Fe2CrTi3(PO4)6 [P1] by r2SCAN+U -> bulk modulus 142 GPa
AgTe2F9 [P-1] by r2SCAN -> bulk modulus 28 GPa
SrSiN2 [I-42d] by r2SCAN -> bulk modulus 145 GPa
Ba4Mn2O7 [Cmce] by r2SCAN+U -> bulk modulus 95 GPa
TiSn3O8 [Immm] by r2SCAN -> bulk modulus 214 GPa
Gd6Co2Ga [Immm] by r2SCAN -> bulk modulus 50 GPa
Ba2Cu4GeSb3 [P-4m2] by r2SCAN -> bulk modulus 64 GPa
Sr3Ag2Al9 [Immm] by r2SCAN -> bulk modulus 60 GPa
C4H4BrCsN2O3 [P2_1/c] by r2SCAN+rVV10 -> bulk modulus 15 GPa
CaMg2Au2In2 [R-3m] by r2SCAN -> bulk modulus 53 GPa
Y3Ga5SnO14 [P321] by r2SCAN -> bulk modulus 148 GPa
La4Ru3 [C2/m] by r2SCAN -> bulk modulus 62 GPa